Relaxed structures from a DFT study of these cases:
- an O vacancy with 2 N in place of 2 O beside it near the interface of amorphous Al2O3 on amorphous InGa3Zn2O8
- an O vacancy near the interface of amorphous Al2O3 on amorphous InGa3Zn2O8

They can include metastable forms and reference structures, such as a clean host or a free molecule. Learned potentials proposed many of the starting structures, and made any amorphous part.

A periodic cell (Al52Ga30In10N2O155Zn20, charge +4, net moment 2 μB), relaxed in HSE06:
269
Lattice="11 0 0 0 11 0 0 0 25.3497" pbc="T T T"
Ga 8.373 3.904 0.202
O 7.854 9.4 0.21
O 0.282 9.928 0.268
In 2.531 3.889 0.396
Zn 7.377 0.312 0.609
Zn 3.646 0.67 0.648
O 5.601 7.187 0.647
Ga 5.539 5.227 0.928
Ga 3.453 7.32 0.949
Ga 9.574 9.123 0.909
O 3.686 5.455 1.113
O 8.959 5.465 1.114
O 5.812 3.186 1.193
In 10.979 6.197 1.186
O 1.524 7.719 1.171
O 2.988 2.283 1.645
O 8.987 2.841 1.608
Zn 10.916 2.913 1.615
O 0.364 1.032 1.735
O 3.281 10.126 1.73
Zn 1.442 9.669 1.87
O 6.234 0.34 2.195
O 8.956 10.523 2.188
O 0.774 4.485 2.291
O 9.841 7.793 2.271
Ga 5.988 2.086 2.61
Zn 8.294 6.405 2.7
O 3.934 7.786 2.726
O 5.954 5.468 2.772
Ga 10.288 0.405 3.079
O 7.222 7.972 3.076
Zn 8.591 3.658 3.24
Ga 5.602 7.235 3.304
Ga 2.745 1.967 3.406
Ga 3.836 9.883 3.432
In 7.254 9.975 3.429
O 0.327 9.819 3.553
O 4.569 2.516 3.828
Zn 4.664 4.564 3.847
O 0.813 6.681 3.91
Ga 10.622 8.083 3.919
O 7.205 2.43 3.965
Ga 1.18 4.772 4.057
Zn 2.679 7.095 4.112
O 2.829 0.33 4.156
O 9.915 1.716 4.348
O 8.616 5.216 4.276
O 5.382 9.734 4.408
O 1.694 2.914 4.546
O 3.016 5.206 4.686
O 2.884 8.835 4.911
O 5.195 7.117 5.137
Zn 1.538 10.251 5.054
O 8.371 10.617 5.121
Ga 8.188 1.471 5.215
Ga 5.293 2.422 5.545
O 5.714 4.209 5.625
O 9.92 8.01 5.597
O 0.401 4.602 5.794
Ga 4.514 8.701 5.843
Zn 10.561 2.841 5.865
In 7.617 4.929 6.085
O 6.492 1.213 6.219
Zn 4.578 5.823 6.408
Zn 10.552 6.254 6.428
O 8.632 2.772 6.548
In 2.293 3.8 6.493
O 3.841 2.316 6.72
In 8.895 9.43 6.733
O 0.518 10.242 6.664
O 4.307 10.256 6.938
Ga 6.054 10.748 7.227
O 6.901 9.139 7.289
O 8.988 5.671 7.358
O 1.082 6.964 7.413
Zn 1.512 0.6 7.502
O 0.769 2.381 7.515
O 4.018 7.763 7.604
O 6.141 5.831 7.658
Ga 0.622 8.666 7.697
O 3.463 4.971 7.797
Ga 4.208 1.771 8.421
O 9.912 8.759 8.431
In 7.848 2.153 8.457
Ga 3.573 9.43 8.477
O 8.636 0.261 8.612
Zn 2.538 6.533 8.596
O 5.868 0.935 8.725
In 6.026 7.649 8.67
O 2.902 0.584 8.844
Ga 5.325 4.661 8.926
O 1.823 9.245 8.933
Zn 8.831 4.948 9.076
O 7.048 3.89 9.208
Ga 0.237 2.571 9.304
O 4.37 3.145 9.616
O 5.003 9.215 9.603
O 9.522 3.105 9.708
O 1.459 3.847 9.874
Ga 9.338 7.877 9.927
O 7.593 7.412 10.006
O 0.052 0.901 10.218
O 5.129 5.997 10.203
O 9.97 6.18 10.191
Zn 1.654 10.806 10.238
Ga 9.358 0.033 10.277
Zn 5.521 10.841 10.29
O 2.025 6.695 10.671
Ga 2.98 3.304 10.798
In 0.536 5.336 11.149
O 9.679 9.381 11.127
Zn 7.258 5.909 11.173
O 8.081 0.952 11.434
O 2.67 9.725 11.374
O 2.492 1.715 11.589
In 9.118 2.808 11.897
Ga 4.452 6.086 11.923
Ga 2.153 8.109 11.88
O 5.221 0.283 12.039
O 0.102 3.566 12.211
O 3.577 4.427 12.168
O 8.343 4.676 12.228
Zn 3.415 0.033 12.545
O 6.129 6.502 12.628
Ga 1.011 1.64 12.739
Ga 6.851 0.423 12.785
O 3.591 7.437 12.854
Ga 9.949 8.907 12.923
O 8.81 7.433 13.04
O 10.178 1.341 13.134
O 0.683 8.214 13.113
O 10.931 5.762 13.472
O 1.733 0.106 13.568
Ga 7.049 7.765 13.59
Zn 3.699 3.241 13.687
Al 9.008 5.498 13.66
O 7.206 9.786 13.664
N 6.5 1.943 13.936
O 1.638 2.832 14.015
Al 0.304 4.072 14.03
N 5.399 2.25 14.445
Al 0.601 7.06 14.503
O 9.857 9.898 14.512
O 9.605 3.946 14.591
Al 3.85 7.563 14.633
Ga 9.949 0.772 14.863
O 7.8 6.068 14.871
O 4.35 5.838 15.037
O 5.844 7.737 15.039
O 3.463 9.378 14.998
O 2.192 6.883 15.137
Al 2.107 10.594 15.174
Al 7.47 10.014 15.407
Al 6.057 5.909 15.536
O 3.381 3.574 15.649
O 1.043 4.464 15.701
Al 2.76 5.285 15.811
O 10.371 7.362 15.752
O 8.405 0.401 15.925
Al 1.703 2.667 15.879
O 2.519 1.091 16.014
O 10.823 1.99 15.974
O 0.816 9.849 16.128
Al 4.929 2.942 16.179
O 8.266 8.61 16.205
Al 10.166 9.095 16.191
O 5.973 9.931 16.341
Al 9.769 3.493 16.379
O 6.027 4.301 16.401
Al 8.727 6.768 16.43
Al 4.276 9.604 16.559
O 9.029 5.07 16.927
O 8.139 2.779 16.998
Al 6.323 8.248 16.982
O 6.914 6.539 17.136
O 4.448 7.926 17.148
Al 7.44 4.331 17.433
Al 8.102 1.143 17.554
O 4.619 2.028 17.603
O 2.838 5.496 17.565
O 3.129 10.334 17.562
O 1.79 2.745 17.77
Al 1.427 9.757 17.84
Al 2.937 1.159 17.901
O 10.424 3.481 18.13
O 10.423 9.204 18.116
Al 3.182 7.147 18.159
O 1.667 8.05 18.156
O 6.71 0.544 18.388
Al 1.546 4.484 18.366
O 9.586 0.84 18.455
Al 0.123 1.894 18.506
O 0.34 5.763 18.486
O 9.174 6.935 18.543
O 1.157 0.361 18.556
O 6.946 8.56 18.599
Al 9.693 5.061 18.822
Al 0.017 7.483 18.825
Al 7.413 6.856 18.988
O 7.633 4.904 19.082
Al 5.379 1.579 19.207
Al 9.66 10.316 19.372
O 3.629 1.044 19.617
O 4.81 9.436 19.648
Al 6.525 10.043 19.617
O 3.676 6.864 19.791
O 6.17 2.97 20.106
O 2.087 4.352 20.084
O 0.646 2.007 20.217
O 6.147 6.518 20.172
O 8.194 10.176 20.255
Al 1.147 0.269 20.481
O 2.24 9.839 20.521
Al 6.279 4.753 20.575
O 9.896 4.89 20.576
O 0.308 7.568 20.564
O 5.891 0.534 20.669
Al 5.052 7.929 20.651
Al 3.918 10.571 20.663
O 10.643 10.396 20.773
Al 3.124 5.6 20.869
Al 1.449 3.133 21.24
O 4.524 4.641 21.392
O 6.423 8.842 21.442
Al 6.757 1.894 21.495
Al 0.162 5.939 21.486
Al 1.855 8.255 21.508
O 8.433 2.424 21.944
O 1.911 6.36 21.888
O 3.715 8.297 21.872
Al 7.819 9.706 21.926
O 7.345 4.92 22.037
Al 9.057 4.307 22.11
O 1.163 0.494 22.26
O 2.795 2.542 22.261
O 0.451 4.055 22.328
O 4.041 0.028 22.459
Al 10.787 10.263 22.598
Al 4.272 3.429 22.661
O 9.894 6.1 22.718
O 9.269 9.119 22.725
O 5.762 2.503 22.835
O 7.282 0.194 22.867
O 0.956 8.896 23.009
Al 2.617 0.907 23.052
O 5.142 6.481 23.307
Al 6.69 5.802 23.436
Al 8.627 1.496 23.47
Al 9.357 7.523 23.535
Al 4.301 7.967 23.475
Al 5.524 10.866 23.462
O 10.098 0.551 23.858
O 9.362 3.791 23.924
Al 0.124 4 24.038
O 7.685 7.163 24.002
O 5.505 9.191 24.07
O 4.141 3.495 24.416
O 2.974 8.044 24.621
O 2.196 0.577 24.689
Al 5.804 2.635 24.754
O 6.696 4.613 24.813
Al 1.145 8.421 24.761
O 5.27 0.869 24.9
O 7.627 1.99 24.86
O 0.612 2.63 25.044
O 1.005 5.184 24.968
O 10.372 7.736 24.964
Al 6.657 8.219 25.026
Al 0.487 0.784 25.216

A periodic cell (Al52Ga30In10O158Zn20), relaxed in r2SCAN:
270
Lattice="11 0 0 0 11 0 0 0 25.3497" pbc="T T T"
Ga 8.354 3.906 0.229
O 7.857 9.381 0.229
O 0.274 9.908 0.282
In 2.499 3.905 0.434
Zn 7.548 0.335 0.711
Zn 3.596 0.684 0.677
O 5.609 7.194 0.752
Ga 9.574 9.094 0.931
Ga 5.53 5.238 0.964
Ga 3.409 7.338 1.015
O 5.772 3.195 1.212
O 3.67 5.47 1.165
O 8.929 5.465 1.166
In 10.96 6.189 1.246
O 1.491 7.726 1.206
O 8.96 2.824 1.62
O 2.975 2.295 1.678
Zn 10.906 2.875 1.691
O 3.276 10.115 1.73
O 0.343 0.993 1.759
Zn 1.426 9.713 1.903
O 8.968 10.557 2.14
O 6.257 0.352 2.178
O 0.767 4.468 2.327
O 9.847 7.798 2.331
Ga 6.019 2.094 2.621
O 5.99 5.504 2.806
Zn 8.285 6.406 2.776
O 3.906 7.826 2.782
O 7.24 7.999 3.12
Ga 10.274 0.383 3.157
Zn 8.667 3.675 3.283
Ga 5.6 7.285 3.317
Ga 2.802 2.009 3.456
Ga 3.828 9.868 3.454
In 7.266 10.015 3.471
O 0.361 9.836 3.603
O 4.628 2.533 3.869
Zn 4.749 4.568 3.898
O 0.931 6.721 3.89
O 7.255 2.444 3.954
Ga 10.693 8.077 3.962
O 2.833 0.344 4.134
Ga 1.249 4.814 4.08
O 9.993 1.857 4.283
O 8.701 5.238 4.312
Zn 2.78 7.14 4.331
O 5.395 9.79 4.403
O 1.736 2.948 4.579
O 3.09 5.211 4.672
O 8.635 10.681 4.933
O 2.929 8.92 5.043
Zn 1.576 10.349 5.142
Ga 8.299 1.522 5.22
O 5.131 7.235 5.152
Ga 5.478 2.449 5.567
O 5.881 4.263 5.619
O 10.015 8 5.638
O 0.508 4.696 5.829
Zn 10.693 2.902 5.865
Ga 4.598 8.865 5.976
O 6.649 1.162 6.152
In 7.788 4.988 6.216
Zn 4.777 5.864 6.388
O 8.749 2.87 6.502
In 2.427 3.843 6.528
Zn 10.736 6.329 6.581
O 4.04 2.426 6.743
In 9.108 9.57 6.692
O 0.528 10.285 6.703
O 4.522 10.456 7.005
O 7.072 9.166 7.214
O 0.942 2.445 7.443
Ga 6.298 10.812 7.41
O 9.172 5.757 7.482
O 1.317 7.048 7.485
O 6.287 6.024 7.636
O 3.625 5.085 7.726
Zn 1.48 0.568 7.793
O 4.187 8.054 7.781
Ga 0.839 8.739 7.79
O 8.848 0.25 8.068
Ga 4.434 1.91 8.459
In 8.016 2.197 8.476
O 10.095 8.863 8.498
O 6.11 1.153 8.738
Zn 2.873 6.697 8.704
Ga 3.839 9.792 8.683
In 6.152 7.829 8.766
O 3.13 0.743 8.914
Ga 5.416 4.829 8.903
O 2.005 9.549 8.909
O 7.101 3.993 9.031
Ga 0.353 2.738 9.211
Zn 8.776 5.082 9.217
O 9.627 3.204 9.525
O 5.46 9.699 9.644
O 0.242 0.871 9.712
O 4.486 3.302 9.654
O 1.591 3.977 9.803
Ga 9.594 10.899 9.768
O 4.776 6.288 9.925
Ga 9.465 7.904 9.93
O 7.736 7.349 9.992
Zn 1.905 0.069 10.403
O 9.99 6.208 10.39
Zn 6.287 0.221 10.624
O 8.214 0.961 10.557
O 2.013 6.954 10.607
Ga 3.06 3.365 10.802
O 9.793 9.459 11.006
In 0.71 5.418 11.184
O 2.958 9.816 11.357
O 2.454 1.781 11.521
In 9.129 2.522 11.675
Zn 7.936 6.202 11.662
Ga 4.434 6.292 11.736
Ga 2.151 8.294 11.896
O 10.987 3.533 11.987
O 8.233 4.372 12.141
O 3.502 4.65 12.064
O 5.376 0.956 12.16
O 6.113 6.696 12.362
Zn 3.706 0.16 12.563
O 10.332 1.097 12.847
Ga 1.103 1.613 12.813
O 3.523 7.474 12.885
O 8.575 7.691 12.929
Ga 9.822 9.066 12.854
O 0.619 8.347 13.058
O 0.531 5.69 13.328
Ga 6.771 8.033 13.433
O 1.981 0.12 13.503
Ga 6.171 1.756 13.62
O 8.037 2.051 13.678
O 6.013 3.659 13.687
Al 0.038 4.069 13.705
O 6.806 9.83 13.679
Zn 4.112 4.032 13.778
Al 7.82 4.052 13.831
O 1.306 2.905 14.079
Al 0.614 7.087 14.361
O 9.666 10.017 14.433
Ga 9.498 1.002 14.595
O 9.535 3.971 14.599
O 7.52 5.626 14.747
Al 3.743 7.506 14.677
O 4.168 5.703 14.965
O 5.703 7.556 15.013
O 3.369 9.298 15.046
Al 2.031 10.527 15.124
O 5.336 1.416 15.169
O 2.095 6.859 15.252
Al 7.225 10.045 15.34
Al 5.874 5.723 15.504
O 10.239 7.35 15.459
O 3.271 3.473 15.555
Al 8.618 6.594 15.846
O 10.6 1.932 15.918
Al 1.503 2.565 15.855
Al 2.565 5.181 15.87
O 8.247 0.311 15.979
O 8.091 8.454 16.001
Al 9.985 9.087 16.019
O 0.717 9.711 16.024
O 2.316 0.993 16.053
O 0.879 4.338 16.134
Al 4.779 2.707 16.2
Al 9.868 3.591 16.395
O 5.852 9.799 16.416
O 5.828 4.166 16.488
Al 4.162 9.52 16.612
O 8.132 2.861 16.939
O 9.025 5.187 16.917
Al 6.268 8.104 16.864
O 6.841 6.392 17.081
O 4.325 7.812 17.144
Al 7.366 4.406 17.358
Al 8.011 1.208 17.487
O 2.747 5.417 17.607
O 3.008 10.253 17.617
O 4.363 2.032 17.741
Al 1.261 9.676 17.745
O 1.628 2.579 17.818
Al 2.769 1.079 17.94
O 10.254 9.149 18.048
O 10.364 3.487 18.214
Al 1.294 4.401 18.214
Al 3.041 7.078 18.162
O 1.532 8.01 18.196
O 6.592 0.607 18.344
O 9.429 0.848 18.511
Al 0.001 1.839 18.549
O 0.218 5.771 18.541
O 6.874 8.511 18.494
O 0.987 0.228 18.586
Al 9.572 5.08 18.923
Al 10.874 7.464 18.914
Al 7.362 6.84 18.962
O 9.104 6.905 19.032
O 7.584 4.829 19.069
Al 5.216 1.574 19.244
Al 9.544 10.271 19.341
Al 6.458 10.075 19.399
O 3.475 0.944 19.707
O 4.818 9.379 19.711
O 3.557 6.854 19.81
O 1.952 4.288 20.025
O 6.064 2.938 20.137
O 6.046 6.458 20.096
O 8.05 10.057 20.223
O 0.549 1.909 20.263
Al 1.077 0.167 20.479
Al 6.222 4.72 20.534
O 0.29 7.523 20.64
O 2.187 9.748 20.592
O 5.822 0.494 20.654
O 9.859 4.751 20.658
Al 5.005 7.852 20.678
Al 3.854 10.483 20.71
Al 3.013 5.513 20.796
O 10.53 10.331 20.768
Al 1.386 3.077 21.212
O 4.443 4.623 21.383
Al 6.662 1.856 21.495
Al 0.124 5.861 21.514
Al 1.822 8.163 21.535
O 6.353 8.572 21.663
O 1.881 6.264 21.921
O 3.678 8.229 21.918
Al 7.7 9.582 21.904
O 8.342 2.365 21.986
O 7.271 4.901 22.035
Al 8.968 4.245 22.144
O 2.752 2.483 22.248
O 1.099 0.401 22.279
O 0.471 3.998 22.381
O 3.998 10.957 22.505
Al 10.718 10.184 22.592
Al 4.199 3.421 22.667
O 9.189 9.071 22.728
O 9.863 6.066 22.753
O 7.198 0.105 22.875
O 5.7 2.494 22.851
Al 2.56 0.858 23.05
O 0.898 8.828 23.041
Al 8.525 1.365 23.469
Al 6.649 5.778 23.454
O 5.072 6.397 23.455
Al 4.282 7.919 23.513
Al 5.461 10.813 23.54
Al 9.316 7.488 23.558
O 10.03 0.49 23.882
O 9.317 3.81 23.949
Al 0.085 3.988 24.066
O 7.652 7.118 24.063
O 5.444 9.156 24.177
O 4.086 3.502 24.431
O 2.148 0.582 24.706
O 2.946 8.021 24.658
Al 5.752 2.621 24.771
O 6.68 4.584 24.833
Al 1.118 8.395 24.789
O 5.176 0.885 24.91
O 7.585 1.937 24.872
O 0.964 5.186 24.999
O 10.331 7.711 25
O 0.545 2.617 25.088
Al 6.644 8.203 25.085
Al 0.437 0.767 25.234
